Computed values

Calculations on the second activated complex formed when an aqueous HF2⁻ ion cleaves the tungsten–oxygen bond of the WO3 model compound WO2(OH)-OWO2OH (3 further explicit waters, etchant at 1 mol/L, a path on which the metal first binds the new group; at this point: W-F forms and H transfer) with ωB97M-V/SMD//B3LYP-D4 yield a W-F Wiberg bond order (forming bond) of 0.05.